DFT results

crystal  space group  case  theory  average electron effective mass [m_0]
CdI2-type SnSe₂  -  2D form, 2-layer stack  DFT (LDA)  0.29
YCl₃  No. 12  2D form, 1-layer slab  r2SCAN+D3(BJ)  1.69
NaH₄PO₅  No. 11  -  DFT-PBE  0.52
Hf2SnSiO8  I-4m2  -  DFT-PBEsol  0.54
BaCaZr₂O₆  No. 121  -  DFT (LDA)  1.00
InAlGa₄N₆  No. 8  -  optB86b-vdW  0.17
YInAlGaO₆  No. 146  -  DFT-r2SCAN  0.36
Bi4SeS5  Pm  -  vdW-DF-C09  0.16
InAlO₃  No. 155  -  DFT-r2SCAN  0.28
rhombohedral MoS₂  -  2D form, 4-layer stack  non-SCC DFTB+LJ (tight binding)  0.60
Cd₆Hg₂SeSTe₆  No. 160  -  GLLB-SC  0.07
Y₂Sc₂AlInN₆  No. 5  -  mBJ  0.51
Ba₂SrPbSn₄O₁₂  No. 139  -  DFT-r2SCAN  0.23
K₆Cl₅Br  No. 10  -  DFT-PBE  0.44
Li₂BiAsO₆  No. 146  -  DFT-PBE  0.49
BiSbS₃  No. 11  2D form, 1-layer slab  PBE+D3(BJ)  0.17
ordered CaTe₀.₇₅Se₀.₂₅  No. 221  -  DFT-PBEsol  0.33
Cd₄ZnHgTe₆  No. 6  -  DFT-r2SCAN  0.07
HfSnGeSi₃N₈  No. 6  -  DFT-PBEsol  0.37
Y₂LuScO₆  No. 146  -  mBJ  1.63
SnGeSi2O8  Pm  -  mBJ  0.39
Ca4Bi2O  I4/mmm  -  rSCAN  0.23
ZnScGaO₄  No. 74  -  DFT-PBEsol  0.27
Mg₂ZnSiO₅  No. 67  -  DFT-PBE  0.33